Computed values

crystal  case  method  remark  adsorption energy prior to reaction (negative values indicate binding) [eV]
α-cristobalite SiO2(101) with 4.9 single silanols per nm²  reaction O-SiH2(NEt2)* + NH2 → O-SiH2(NEtCHMe)* + NH3 (hydrogen abstraction by a radical; following O-H* + SiH2(NEt2)2 → O-SiH2(NEt2)* + HNEt2; the grafted Si is bonded to one O of the surface), 1.63 nm² cell  HSE06-D3(BJ)//r2SCAN+rVV10 with a ωB97M-V cluster correction  not checked against measurements; no other adsorption site was searched  -0.08